compound & space group & case & method & remark & result \\
\hline
TaIr$_2$Cu & I4/mmm, no. 139 & neutral V$_{Cu}$ center, periodic cell with 32 atoms & PBEsol & - & DOS within ~0.4 eV of E$_F$ 0.611 states/eV per atom \\
Ca₂RhGeSn & C2/m, No. 12 & neutral Ca vacancy (6-fold site), cell size N_atoms = 30 & PBEsol & - & DOS within ~0.4 eV of E$_F$ 0.502 states/eV per atom \\
La4PdZn & P4/mcc & - & PBEsol & - & DOS within ~0.4 eV of E$_F$ 1.339 states/eV per atom; Hill-averaged shear modulus G$_H$ 10.15 GPa; isotropic Young's modulus in the Voigt–Reuss–Hill (VRH) scheme 28.24 GPa; single-crystal elastic constant C11 67.57 GPa; single-crystal elastic constant C12 51.82 GPa; single-crystal elastic constant C13 34.32 GPa \\
TaNb6MoC4 & P3m1 & neutral Nb-on-Mo antisite, 48-atom cell & r2SCAN+SOC & - & DOS within ~0.4 eV of E$_F$ 0.388 states/eV per atom \\
Ag5Cu6Al & Cm & neutral Ag vacancy (next to 7 Ag and 6 Cu), 36-atom cell & r2SCAN+D3(BJ)-ATM & - & DOS within ~0.4 eV of E$_F$ 0.274 states/eV per atom \\
La$_2$Y$_3$Pt$_2$ & P$\bar{1}$, no. 2 & - & vdW-DF-cx & - & DOS within ~0.4 eV of E$_F$ 1.108 states/eV per atom \\
Sr$_2$Au$_3$Ga$_4$Bi & P$\bar{4}$m2, no. 115 & neutral V$_{Ga}$ center (site 1 of 3), periodic cell with 30 atoms & v2-sregTM & - & DOS within ~0.4 eV of E$_F$ 0.441 states/eV per atom \\
MnIr$_3$Al$_2$ & P4/mmm, no. 123 & neutral V$_{Al}$ center, periodic cell with 24 atoms & TM & - & DOS within ~0.4 eV of E$_F$ 0.524 states/eV per atom; spin polarization near E$_F$ -3.01 %; net magnetic moment of the simulation cell (spin only) 0.410 μB; maximum local spin moment 3.481 μB \\
FeCoNiAl & F$\bar{4}$3m, no. 216 & Mn$_{Co}$ center, sublattice concentration 1/8 & PBEsol & - & DOS within ~0.4 eV of E$_F$ 0.946 states/eV per atom; spin polarization near E$_F$ -51.30 %; maximum local spin moment 2.749 μB \\
Sr$_2$Pd$_4$PSb$_3$ & P$\bar{4}$m2, no. 115 & Sn$_{Sb}$ center (4-fold site), sublattice concentration 1/12 & r2SCAN & - & DOS within ~0.4 eV of E$_F$ 0.468 states/eV per atom \\
Hf$_2$CoAl$_8$ & P4/mmm, no. 123 & neutral V$_{Al}$ center (site 3 of 3), periodic cell with 33 atoms & HSE06 & - & DOS within ~0.4 eV of E$_F$ 0.294 states/eV per atom \\
Hf$_3$VC$_4$ & Pm$\bar{3}$m, no. 221 & W$_{Hf}$ center, sublattice concentration 1/12 & WC & - & DOS within ~0.4 eV of E$_F$ 0.350 states/eV per atom \\
Zr$_5$BSn$_3$ & P6$_3$/mcm, no. 193 & neutral V$_{Zr}$ center (17-fold site), periodic cell with 36 atoms & r2SCAN & - & DOS within ~0.4 eV of E$_F$ 0.606 states/eV per atom \\
NaCl-type NpTe & - & Zr$_{Np}$ center, sublattice concentration 1/16 & PBEsol & - & DOS within ~0.4 eV of E$_F$ 3.218 states/eV per atom; spin polarization near E$_F$ 85.08 %; net magnetic moment of the simulation cell (spin only) 66.95 μB; maximum local spin moment 3.908 μB \\
Lu4Ru7Ge6 & Im-3m & neutral Lu vacancy, 34-atom cell & r2SCAN+SOC & - & DOS within ~0.4 eV of E$_F$ 0.750 states/eV per atom \\
La$_2$Rh$_3$AuSb$_4$ & C222, no. 21 & Ca$_{La}$ center, sublattice concentration 1/6 & HSE06 & - & DOS within ~0.4 eV of E$_F$ 0.351 states/eV per atom \\
Mg5Al9 & R-3m & neutral Al vacancy (site 3 of 3), 56-atom cell & mBEEF & - & DOS within ~0.4 eV of E$_F$ 0.396 states/eV per atom \\
CaNiRuGe$_2$ & I$\bar{4}$m2, no. 119 & Cu$_{Ru}$ center, sublattice concentration 1/5 & HSE12s & - & DOS within ~0.4 eV of E$_F$ 0.302 states/eV per atom \\
In$_3$Te$_2$S$_2$ & P$\bar{1}$, no. 2 & - & LDA & - & DOS within ~0.4 eV of E$_F$ 0.273 states/eV per atom \\
C11b Cr2Al & I4/mmm & Hf substituting for Cr, 1 in 18 & LDA & - & DOS within ~0.4 eV of E$_F$ 0.810 states/eV per atom \\
Ti$_4$SnBiN$_2$ & P$\bar{6}$m2, no. 187 & As$_{Bi}$ center, sublattice concentration 1/4 & HSE06 & - & DOS within ~0.4 eV of E$_F$ 0.408 states/eV per atom \\
MnGa$_2$SbO$_8$ & Cmmm, no. 65 & neutral V$_{O}$ center (next to 2 Ga and 1 Sb), periodic cell with 24 atoms & PBEsol & - & DOS within ~0.4 eV of E$_F$ 0.047 states/eV per atom; spin polarization near E$_F$ 19.81 %; net magnetic moment of the simulation cell (spin only) 6 μB; maximum local spin moment 2.480 μB \\
RuCo$_5$Cu$_2$ & P$\bar{6}$m2, no. 187 & Ni$_{Cu}$ center, dopant: Ni, 25% & SOGGA & - & DOS within ~0.4 eV of E$_F$ 1.044 states/eV per atom; spin polarization near E$_F$ -35.37 %; net magnetic moment of the simulation cell (spin only) 16.2 μB; maximum local spin moment 1.647 μB \\
Ti$_5$RhPd$_4$ & P4/mmm, no. 123 & W$_{Ti}$ center (site 3 of 3), sublattice concentration 1/20 & r2SCAN+SOC & - & DOS within ~0.4 eV of E$_F$ 1.095 states/eV per atom \\
ScZr$_9$In$_2$ & P4/mmm, no. 123 & neutral Sc$_{In}$ center, periodic cell with 24 atoms & HSE06 & - & DOS within ~0.4 eV of E$_F$ 0.886 states/eV per atom \\
enargite-type Cu$_3$SbS$_4$ & - & - & r2SCAN & doubtful: the average over energy may be far from the value at the Fermi level itself, and can even change the other way & DOS within ~0.4 eV of E$_F$ 0.207 states/eV per atom \\
Y$_8$BTe$_4$S$_3$ & R$\bar{3}$m, no. 166 & - & HSE06 & - & DOS within ~0.4 eV of E$_F$ 0.266 states/eV per atom \\
ZrS & P4/nmm, no. 129 & Fe$_{Zr}$ center, sublattice concentration 1/16 & HSE06 & doubtful: the cells may differ in a second way, such as a distortion that only some of them made, so their differences needn't come from the stated change & DOS within ~0.4 eV of E$_F$ 0.382 states/eV per atom \\
MgLaYAg & P4mm, no. 99 & Pb$_{Mg}$ center, sublattice concentration 1/8 & BEEF-vdW & - & DOS within ~0.4 eV of E$_F$ 1.056 states/eV per atom \\
ScHfSb & P4/nmm & neutral Ar interstitial, 24-atom cell & TM & - & DOS within ~0.4 eV of E$_F$ 0.705 states/eV per atom \\
Au4Cu3In & C2/m & neutral Cu-on-Au antisite, 32-atom cell & HSE06 & - & DOS within ~0.4 eV of E$_F$ 0.239 states/eV per atom \\
VMoPd & P4/nmm, no. 129 & - & vdW-DF2 & - & DOS within ~0.4 eV of E$_F$ 1.036 states/eV per atom \\